DFT results

transition-state theory on optB88-vdW//r²SCAN+rVV10 gives the reaction Hf(OtBu)4 → C16H35HfO4* + H* (by C-H scission; Hf(OtBu)4 = tetrakis(tert-butoxo)hafnium) at a full inhibitor layer of ethanol (bound by EtOH → C2H5O* + ½ H2; 6.7 per nm²) on bare W(110) (1.48 nm² cell, gas at 10 Pa) (remark: not checked against measurements; a product has no bond to the surface, and might desorb; an unconfirmed saddle; assumes that the H is carried off; with estimated vibrations) a log10(r_net / s⁻¹) per site at 150 °C, competing reactions neglected of -25.5, a log10(r_net / s⁻¹) per site at 250 °C, competing reactions neglected of -22.1 and a log10(r_net / s⁻¹) per site at 350 °C, competing reactions neglected of -19.7.